DFT results

- monoclinic YCuSnSe3 (No. 11): r2SCAN average vibrational frequency of the yttrium atoms 136 cm-1, average vibrational frequency of the copper atoms 106 cm-1, average vibrational frequency of the tin atoms 81 cm-1, average vibrational frequency of the selenium atoms 134 cm-1